Computed values

Formula  Symmetry  Case  Functional  Remark  Result  expt.
SC16 gallium monoarsenide  #205  -  Tersoff (force field)  -  minimum optical phonon frequency ω_min at the Γ point (imaginary modes negative) 74.43 cm-1  -
Mg-Zr compound MgZr3  #194  -  r2SCAN+SOC  -  calculated electronic band gap 0.0 eV  -
rubidium cobalt selenide (RbCoSe2)  #119  -  DFT-HSE06  -  calculated electronic band gap 0.0 eV  -
Ag3CuCl4  I-42m  +3.6% biaxial strain in the (100) plane  MACE-MPA-0 (machine-learned potential)  -  volume 26 A^3/atom  -
Ga7As6P  #119  -  HISS  -  calculated electronic band gap 1.9 eV  -
Mg2BN2Br  C2/c  -  DFT-PBEsol  -  volume 15 A^3/atom  -
ScSb3STe5  R3m  -  rVV10  -  ΔHf -0.4 eV atom⁻¹  -
AcF2I  P-3m1  -  optB86b-vdW  -  volume 24 A^3/atom  -
magnesium silver tin selenide (MgAg2SnSe4)  #121  +1% isotropic strain within the (100) plane  HSEsol  -  calculated minimum direct energy gap 0.948 eV; strain-induced change in total energy 0.645 meV per atom; mean biaxial stress (tension positive) 0.392 GPa  -
CaNiSn3  I4mm  -  DFT-HSE06  -  bulk modulus 66 GPa  -
CsKPdGe2  P-6m2  -1% biaxial strain in the (10-10) plane  DFT-HSE06  -  volume 43 A^3/atom  -
tetragonal perovskite potassium metaniobate  -  uniaxially strained by +2% along [001], zero transverse strain  HLE16  -  mean electronic dielectric constant ε∞ 5.268; long-wavelength refractive index n∞ averaged over polarisation directions 2.295; extraordinary minus ordinary refractive index -0.431  unstrained KNbO3 (Amm2): electronic permittivity 4.5 (single crystal, at 1060 nm, square of refractive index at 1.06 um), refractive index 2.33 (at 633 nm); unstrained KNbO3 (orthorhombic, Amm2): size of the birefringence 0.1789 (single crystal, at 532 nm)
titanium platinum indium antimonide (Ti2Pt2InSb)  #122  -  PET-OMat-S (machine-learned potential)  without LO-TO splitting  ω_max(Γ) 255 cm-1  -
FeNi2HgN  P4/mmm  -  DFT-PBEsol  without LO-TO splitting  ω_max(Γ) 568 cm-1  -
magnesium lanthanum nickel phosphide (MgLaNi2P2)  #164  -  optB88-vdW  doubtful: it includes the strain energy of another functional's geometry  ΔHf -0.9 eV atom⁻¹  -
Hf-Zr-Li compound HfZrLi2  #99  lattice fixed to that of HfZrAg2  DFT-HSE06  -  minimum optical phonon frequency ω_min at the Γ point (imaginary modes negative) 138.4 cm-1  -